Compound; Space group; Case; Method; Remark; Total net spin on arsenic atoms [electrons]; Total net spin on carbon atoms [electrons]; Total net spin on gallium atoms [electrons]
zinc-blende GaAs; F-43m; C on As's site next to a vacancy of As, charge -1, spin 1/2, about C1 symmetry; HSE06; this charge is never the stable one; 0.33; 0.00; 0.67